Calculated properties

reaction SbH<sub>2</sub>Cl(g) + e⁻ → SbHCl⁺(g) + H⁻(g) + e⁻ / CCSD(T)//ωB97X-D3(BJ) (remark: not checked against measurements) / reaction threshold energy from thermochemistry at 0 K 10.39 eV
c-indium oxide, indium-site iron (FeIn), In site type: 6 × O at mean 2.19 Å, spin polarization 4 μB at q = +1 and 5 μB at q = 0 / DD-r2SCAN (remark: the host also self-traps holes; such values missed their lab check) / vertical photoluminescence energy for hole capture at charge 0 0.19 eV / vertical optical ionization energy, hole to the valence band, initial charge state +1 1.98 eV
hydroxylated anatase TiO<sub>2</sub>(001) (4.7 terminal OH per nm²) with adsorbed CH<sub>3</sub>, undissociated, 0.78 molecules/nm² / HSE06-D3//r2SCAN+rVV10 (remark: not checked against measurements; the program warned about an electronic state; a self-trapped state could be lower; the gap nearly closes, so it's sensitive to the cell and method; the real surface's reconstruction is left out) / energy of adsorption, negative when adsorption is favorable -1.20 eV
intermediate formed when MoO<sub>2</sub>F<sub>2</sub> undergoes gas-phase ligand exchange with AlH(CH<sub>3</sub>)<sub>2</sub> to yield MoH(O)<sub>2</sub>F and Al(CH<sub>3</sub>)<sub>2</sub>F, S = 0, new bonds formed and old bonds not yet broken / ωB97X-D3(BJ) / entropy relative to the separated reactants at 298 K and 1 bar -168.7 J/(mol K) / Mo···Al separation in the additional bonding contact between the reactants 2.96 angstrom / Mayer bond order for the additional inter-reactant Mo-Al bond 0.18 / Hirshfeld group charge Q of the atoms originating from the first reactant -0.10 e
free-standing (112) slab of tetragonal (P42/nmc) HfO<sub>2</sub> with 8 cation layers, 3.6 × 3.6 × 5.2 Å cell setting, surface peroxide formed by adding 3 O per face per 36 Å² cell / r2SCAN+rVV10 (remark: not checked against measurements; it may have no barrier to the lower form; only metastable) / average Bader charge on the cations of cation plane 1, counting inwards from the surface (mean of the two sides) 2.62 e / average Bader charge on the cations of cation plane 2, counting inwards from the surface (mean of the two sides) 2.64 e / average Bader charge on the cations of cation plane 3, counting inwards from the surface (mean of the two sides) 2.69 e / average Bader charge on the cations of cation plane 4, counting inwards from the surface (mean of the two sides) 2.67 e
amorphous InGaZnO<sub>4</sub> with a low mass density of 4.75 g cm⁻³, O atom (bonded to 1 In, 2 Ga and 1 Zn; 3.86 Å from the defect) at interstitial H (charge -1; as a hydroxyl; nearest metals Ga at 2.4 Å, In at 2.5 Å, In at 2.6 Å, In at 2.8 Å and Ga at 3.0 Å) / LAK on r2SCAN geometries (remark: such values missed their lab check; a learned potential made the glass; it may ionize in a larger cell; metals trap two of the electrons, and in HSE06 such forms are almost never as stable as charge +1; the sign means little, as η is near 1) / electric quadrupole coupling constant C_Q of the O-17 nucleus -3.24 MHz
O2 adsorbed on Rh(111) precovered with 6.0 CO per nm², 1.01 nm² cell / rev-vdW-DF2 (remark: this method missed its lab check on clean surfaces) / E<sub>ad</sub> (negative = bound) -1.48 eV
gas-phase dissociative ionization e⁻ + SnCl3(OPh) → SnCl3⁺ + OPh + 2 e⁻ / ωB97M-V//ωB97X-D3(BJ) (remark: not checked against measurements) / reaction threshold energy from thermochemistry at 0 K 10.99 eV
one Cu atom on free-standing pristine graphene, at 6% biaxial tension / r2SCAN+rVV10 (remark: this method missed its lab check) / binding energy at the global-minimum site with respect to the free atom, positive if bound 0.88 eV / transition-state energy relative to the isolated atom, for passage through the sheet 3.43 eV / energy change on moving one Cu atom from the bulk to its most stable site 3.25 eV / transition-state energy for passing through the sheet, relative to bulk Cu 7.57 eV
bare TiN(100), reaction [C4H10O3P]* + Ru(chd)(CO)3 → [C4H10O3P]Ru(chd)(CO)2* + CO (Ru(chd)(CO)3 = tricarbonyl(1,3-cyclohexadiene)ruthenium) at a full inhibitor layer of butylphosphonic acid (bound by BuPO3H2 → PC4H10O3* + ½ H2; 5.6 per nm²), 1.78 nm² cell, gas at 10 Pa / transition-state theory on optB88-vdW//r2SCAN+rVV10 (remark: not checked against measurements; from a constrained structure, not a true saddle; its electronic state is in doubt; the final products' energy is unknown; with estimated vibrations) / lg(r<sub>net</sub> / s⁻¹) per site, competing pathways excluded, T = 150 °C -94.6 / lg(r<sub>net</sub> / s⁻¹) per site, competing pathways excluded, T = 250 °C -77.1 / lg(r<sub>net</sub> / s⁻¹) per site, competing pathways excluded, T = 350 °C -65.1
one adsorbed Rh atom on the bare (100) surface of TiC / r2SCAN+rVV10 (remark: this method missed its lab check on barriers) / hopping diffusion barrier E<sub>hop</sub> along the lowest-barrier direction 0.293 eV
single lead adatom on suspended monolayer HfS<sub>2</sub> (1T polytype) without defects / RPBE on r2SCAN+rVV10 geometries (remark: the same calculation in r2SCAN+rVV10 missed its lab check; may not be converged) / transition-state energy relative to the isolated atom, for passage through the sheet 3.30 eV
gas-phase reaction BH3 + H2S → BH2(SH) + H2 / r2SCAN-D4//PBE0-D3(BJ) (remark: not checked against measurements; the barrier from the reactants' complex may be much higher) / one-step enthalpic barrier at 298 K, measured from the isolated reactants -15.1 kJ mol⁻¹
near-interfacial V_O in an amorphous Al<sub>2</sub>O<sub>3</sub>/InGaZnO<sub>4</sub> bilayer, both layers amorphous, site in the amorphous Al<sub>2</sub>O<sub>3</sub> film, 5.1 Å off interface 2, CN = 3 (Al) / HISS (remark: one site in one model; one charge is only metastable; the same calculation in HSE06 missed its lab check) / E<sub>t</sub> − E<sub>v</sub> (+1/0), a-InGaZnO<sub>4</sub> 3.79 eV
bare CoSi<sub>2</sub>(111) slab whose topmost trilayer is Si–Co–Si, surface Co atom (bonded to 7 Si, and to Al of the adsorbate; 0.5 Å below the adsorbate-free surface's top heavy atom) beside reacted AlH3(NMe3) (split into C3H11AlN (on Co and Si) and H (on Co)), 0.91 nm⁻² coverage / PBEsol ΔSCF on r2SCAN+rVV10 geometries (remark: its lab check passed, but had no case like this; other products may be lower) / E<sub>B</sub>(Co 2p3/2) − E<sub>B</sub>(substrate Co 2p3/2) 0.08 eV
freestanding ZrO<sub>2</sub> membrane with (011) faces and 12 cation layers, derived from the centrosymmetric Pbcn polymorph, orientation given in the axes of a 5.0 × 5.6 × 5.2 Å cell, both faces clean / r2SCAN on r2SCAN+rVV10 geometries (remark: not checked against measurements; the Pbcn crystal isn't quite a minimum; the film left that phase as it relaxed, and what it became depends on the search) / surface excess energy per unit area relative to the parent crystal, averaged over both sides 1.566 J m⁻² / energy with respect to the bulk monoclinic (P21/c) phase 439.0 meV per cation / absolute value of the vacuum-level discontinuity across the film 0.01 eV
Langmuir–Hinshelwood step IrF<sub>6</sub>* + AlH<sub>2</sub>* → IrF<sub>5</sub>* + AlH<sub>2</sub>F* on Ir(111) / harmonic transition-state theory on r2SCAN+rVV10//rev-vdW-DF2 (remark: the same calculation in rev-vdW-DF2 missed its lab check on barriers; a bond is so stretched that an adsorbate may be little more than its pieces; a lower path, on which other bonds change too, may exist) / log10 k<sub>fwd</sub> (s⁻¹ per site, unit coverages) at 200 °C 11.1 / log10 k<sub>fwd</sub> (s⁻¹ per site, unit coverages) at 300 °C 11.3 / log10 k<sub>fwd</sub> (s⁻¹ per site, unit coverages) at 400 °C 11.4 / base-10 logarithm of the per-site reverse rate constant in s⁻¹ at 300 °C and unit coverages -18.7
gaseous CoH(OSi(NH2)3)Cp(CO) / ωB97X-D3(BJ) / dipole moment 3.24 D
NbC (niobium carbide) in Fm-3m, (110) facet, bulk cleaved between layers separated by 1.58 Å, 15.8 Å slab with Nb and C in each terminating layer, 1×1 in-plane cell, outermost C after relaxation / DFT (r2SCAN) (remark: may depend on the slab's thickness; r2SCAN probably overstates the clean faces' magnetism) / atomic displacement along the outward surface normal from the bulk-truncated position -0.01 angstrom / lateral displacement relative to the bulk-terminated position 0.00 angstrom / Bader effective charge Q -1.56 e / minimum C-Nb distance 2.16 angstrom
W(110) with 0.9×10¹⁴ cm⁻² F adsorbed on the terrace, etch step *WF4 + *F → WF5(g) (the W is an adatom, and takes F from the terrace), 1.13 nm² supercell / r2SCAN+rVV10 (remark: not checked against measurements; a higher saddle may lie on the way; the open-shell product is less sure) / effective activation energy E<sub>a</sub>,eff (largest uphill climb from any state to a later one, desorption included) 4.92 eV
the reaction SiBrI3* → SiI3* + Br* on Si-terminated NbSi2(10-12) / harmonic transition-state theory on RPBE//rev-vdW-DF2 (remark: the path may rise further; it probably has a faster way to split; only an estimate, as no saddle converged; further bonds break past the saddle) / base-10 logarithm of the per-site reverse rate constant in s⁻¹ at 300 °C and unit coverages 0.6 / base-10 logarithm of the reactive sticking coefficient at 300 °C -9.1
Te + Pb system (two neutral atoms in free space), lowest electronic state found, classical scattering, repulsive part of the potential, vs. center-of-mass energy / scalar-relativistic LDA (remark: not checked against measurements) / momentum transfer cross-section σ<sub>mt</sub> at a collision energy of 100 eV 5.99 Å² / momentum transfer cross-section σ<sub>mt</sub> at a collision energy of 300 eV 3.98 Å² / momentum transfer cross-section σ<sub>mt</sub> at a collision energy of 1000 eV 2.34 Å² / momentum transfer cross-section σ<sub>mt</sub> at a collision energy of 3000 eV 1.30 Å²
TiSi (titanium monosilicide) in Pnma / DFT (r2SCAN) (remark: not checked against measurements) / bulk ballistic G/A along [010] (T = 300 K) 0.251 ×10¹⁵ S/m²
the reaction CH3NH2* → CH2NH2* + H* on Co(0001) / optB88-vdW//rev-vdW-DF2 (remark: the same calculation in rev-vdW-DF2 missed its lab check) / activation barrier relative to the adsorbed reactant 1.03 eV / transition-state energy referenced to the vapour-phase reactant -0.06 eV